Within DFT (PBE), the (11-20) face of Cd2SSe (space group P3m1) (4.3 Å film) is found to have an ionisation energy of 6.0 eV.
Within DFT (PBEsol), the (110) face of SnS (space group Pnma) (3.8 Å film) is found to have an ionisation energy of 5.1 eV. In experiments on SnS (Pnma), the ionisation energy is 4.71 eV (single crystal, 300 K, XPS).
Within DFT (PBEsol), the (101) surface of Bi2O2Te (space group I4/mmm) (7.6 Å film) is found to have an ionisation energy of 4.1 eV.
The (0001) surface of β-Si3N4 (space group P63/m) (5.9 Å film) was studied in DFT (PBEsol), where its ionisation energy equals 6.2 eV.
Within DFT (PBEsol), the (100) surface of SrZrO3 (space group Pnma) (11.6 Å film) is found to have an ionisation energy of 5.9 eV.
Within DFT (PBE), the (010) face of B4N3P (space group Cm) (5.5 Å film) (remark: doubtful: the cells may differ in a second way, such as a distortion that only some of them made, so their differences needn't come from the stated change) is found to have an ionisation energy of 5.7 eV.
The (110) face of LiH (space group Fm-3m) (9.8 Å film) was studied in DFT (PBEsol), where its ionisation energy equals 4.1 eV.
Within WC, the (11-20) face of BeZn2S2Se (space group P3m1) (7.5 Å film) is found to have an ionisation energy of 6.0 eV.
A sheet of Sb3GaSe4Te2 was studied in PBEsol+D3(BJ) (remark: doubtful), where its ionisation energy equals 4.8 eV.
A 2D form of Bi2Sb2SeSTe4 was studied in SCAN, where its ionisation energy equals 5.3 eV.
The (11-20) face of Ga2Al3As5 (space group Cm) (6.0 Å film) was studied in SCAN, where its ionisation energy equals 5.5 eV.
A 2D form of MgCl2 was studied in DFT (PBEsol), where its ionisation energy equals 8.2 eV.
A 2D form of CoC2N2S2 (space group C2/m) (2 layers) was studied in r2SCAN+rVV10, where its ionisation energy equals 5.1 eV.
A sheet of ZnCl2 (space group R-3m) (2 layers) was studied in PBE+D3(BJ), where its ionisation energy equals 7.8 eV.
A 2D form of WSeTe (space group P-3m1) (1 layer) was studied in rev-vdW-DF2 (remark: doubtful), where its ionisation energy equals 5.3 eV.
Within LAK, the (10-10) face of trigonal Li2ZrF6 (17.2 Å film) is found to have an ionisation energy of 9.4 eV.
Within DFT (PBEsol), the (111) face of antifluorite Li2S (space group Fm-3m) (16.4 Å film) is found to have an ionisation energy of 4.6 eV.
A 2D form of 3R-MoSSe (3 layers) was studied in DFT-LDA (remark: doubtful), where its ionisation energy equals 5.8 eV.
The (10-11) face of R8 Si (5.8 Å film, hydrogen-capped) was studied in DFT (PBE), where its ionisation energy equals 4.7 eV.
The (010) surface of GeSiO4 (space group P21212) (9.4 Å film) was studied in DFT (PBE), where its ionisation energy equals 7.4 eV.
The (100) surface of R-Nb2O5 (space group C2/m) (19.4 Å film) was studied in DFT (PBEsol), where its ionisation energy equals 5.9 eV. In the lab, Nb2O5 (phase not stated) shows an ionisation energy of 7.79 eV.
Within DFT (PBE), a (11-20) thin film of Na2HCl (about 7 Å thick ({110} on the underlying cubic axes)) is found to have an ionisation energy of 4.8 eV.
A sheet of GeCrTe3 (space group R-3) (1 layer) was studied in DFT-LDA, where its ionisation energy equals 5.2 eV.
Within DFT (PBEsol), the (010) face of In3GaAs2Sb2 (space group Cm) (8.8 Å film) is found to have an ionisation energy of 4.7 eV.
Within r2SCAN+D3(BJ), a 2D form of Hf2SnS6 (space group C2/m) (2 layers) is found to have an ionisation energy of 6.9 eV.
A 2D form of LiBiCl4 (space group C2/m) (2 layers) was studied in DFT-LDA, where its ionisation energy equals 7.4 eV.
A 2D form of MoSTe was studied in DFT (PBE) (remark: doubtful), where its ionisation energy equals 5.4 eV.
Within DFT-LDA, the (11-20) face of GaAlAsSb (space group P3m1) (4.2 Å film) is found to have an ionisation energy of 5.4 eV.
The (100) face of InGa2Al2Sb5 (space group Imm2) (8.9 Å film) was studied in PBE+D3, where its ionisation energy equals 4.6 eV.
Within PBE+D3(BJ), a 2D form of W2MoS3Se3 (space group Cm) (1 layer) (remark: doubtful) is found to have an ionisation energy of 5.5 eV.
A 2D form of MgHgI4 (space group P21/m) (2 layers) was studied in PBE+D3(BJ), where its ionisation energy equals 6.1 eV.
Within DFT-LDA, a sheet of BiSb3SeTe5 (space group Cm) (2 layers) (remark: doubtful) is found to have an ionisation energy of 4.9 eV.